rhombohedral Ge₂Bi₂STe₄ (space group R3m), neutral V_Te center (next to 3 Ge), 36-atom supercell, elemental reference states / rVV10 / defect formation enthalpy ΔHf: 2.31 eV
Ge3SiC4 (space group P-6m2), neutral Si-on-Ge antisite (site 2 of 2), 32-atom cell, from the pure elements / r²SCAN+D3(BJ) / defect formation enthalpy ΔHf: -1.21 eV
tetragonal Ti₂TaGe₂ (space group P4/mbm), neutral V_Ti center, 30-atom supercell, elemental reference states / LAK (remark: doubtful: it includes the strain energy of another functional's geometry) / defect formation enthalpy ΔHf: 3.04 eV
monoclinic HfTi₄C₅ (space group C2/m), neutral V_C center (next to 2 Hf and 4 Ti), 30-atom supercell, elemental reference states / HSE06 (remark: doubtful: it includes the strain energy of another functional's geometry) / defect formation enthalpy ΔHf: 0.77 eV
CaPtPb2O6 (space group Cmmm), neutral Pb vacancy, 30-atom cell, from the pure elements / r²SCAN+SOC (remark: doubtful: it includes the strain energy of another functional's geometry) / defect formation enthalpy ΔHf: 5.02 eV
rhombohedral SnGe₄Si₉ (space group R3m), neutral Si_Ge center (next to 1 Si and 3 Sn), 42-atom supercell, elemental reference states / r²SCAN-L (remark: doubtful: it includes the strain energy of another functional's geometry) / defect formation enthalpy ΔHf: 0.01 eV
Ta4SiC2 (space group Cmcm), neutral Ta vacancy (4-fold site), 42-atom cell, from the pure elements / PBEsol / defect formation enthalpy ΔHf: 4.05 eV
VPt4Ni3 (space group I4/mmm), neutral H interstitial, 32-atom cell, from the pure elements / r²SCAN (remark: doubtful) / defect formation enthalpy ΔHf: 0.34 eV
cubic RhCu₇ (space group Fm3̄m), neutral Cᵢ center, Rh-rich limit, 32-atom supercell / PBEsol / defect formation enthalpy ΔHf: 1.63 eV
trigonal TaWSe₂Te₂ (space group P3m1), neutral V_Ta center (next to 3 Se and 3 Te), 36-atom supercell, elemental reference states / HSE06 (remark: doubtful: it includes the strain energy of another functional's geometry) / defect formation enthalpy ΔHf: 3.39 eV
Sn3Ge4Si5 (space group Pm), neutral Si vacancy (site 5 of 5), 24-atom cell, from the pure elements / HSE06 (remark: doubtful: it includes the strain energy of another functional's geometry) / defect formation enthalpy ΔHf: 1.93 eV
ZrRhPdAl (space group I-4m2), neutral Zr vacancy, 32-atom cell, from the pure elements / MACE-MPA-0 (machine-learned potential) / defect formation enthalpy ΔHf: 2.36 eV
tetragonal SrLa₄Te₅ (space group I4/mmm), neutral V_Te center (next to 5 La and 1 Sr), 30-atom supercell, elemental reference states / r²SCAN / defect formation enthalpy ΔHf: 4.60 eV
rhombohedral Cd₄Zn₃Se₂Te₅ (space group R3m), neutral V_Cd center (next to 4 Te), 42-atom supercell, elemental reference states / r²SCAN+rVV10 (remark: doubtful: it includes the strain energy of another functional's geometry) / defect formation enthalpy ΔHf: 2.38 eV
GaAlNAs (space group Cm), neutral Al-on-As antisite (next to 1 Al and 3 Ga), 36-atom cell, from the pure elements / optB88-vdW (remark: doubtful: it includes the strain energy of another functional's geometry) / defect formation enthalpy ΔHf: 1.32 eV
tetragonal TiNi₆Zn (space group P4/mmm), neutral V_Zn center, 32-atom supercell, elemental reference states / r²SCAN / defect formation enthalpy ΔHf: 2.36 eV